First-principles data

ZrSi (Cmcm, #63) / RPBE + defect scattering theory (remark: not checked against measurements; may not be converged with the cell's size) / residual resistivity per at.% of excess Zr (dilute limit, with Si vacancy as the compensating defect) 71.4 μΩ cm